Computed values

formula	space group	system	theory	wavenumber of the lowest-lying optical phonon at the Brillouin zone centre (negative if imaginary) [cm-1]
Rh3Zn2In	P4/mmm	-	PET-OMat-S (machine-learned potential)	92.22
monoclinic WMoSiGe₃	Cm	[100] axis strained by +1%, remaining dimensions unchanged	r²SCAN	120.6
AsSCl	P21/m	-	MACE-MPA-0+D3(BJ) (machine-learned potential)	-74.28
W2GeC	P63/mmc	-	HSE	57.38